Calculated properties

CoAuBi3 in P2_1/m by r2SCAN -> minimum optical phonon frequency ω_min at the Γ point (imaginary modes negative) 28.23 cm^-1
NaCd2AlS4 in I-42m, with the lattice vectors of NaMg2AlS4 by vdW-DF3-opt2 -> minimum optical phonon frequency ω_min at the Γ point (imaginary modes negative) 54.16 cm^-1